We ran r²SCAN on ZnBa2Ge2 in C2/m and found that its interband part of Im ε(ω) at a photon energy of 0.5 eV is 11, its interband part of Im ε(ω) at a photon energy of 0.75 eV is 9.7, its interband part of Im ε(ω) at a photon energy of 1 eV is 11, its interband part of Im ε(ω) at a photon energy of 1.25 eV is 16, its interband part of Im ε(ω) at a photon energy of 1.5 eV is 18 and its interband part of Im ε(ω) at a photon energy of 2 eV is 23.